Calculated properties

WCoRu$_{3}$ (Cm) / DFT (r2SCAN) / min. W–1NN distance 2.592 angstrom / longest W bond length in the first coordination shell 2.724 angstrom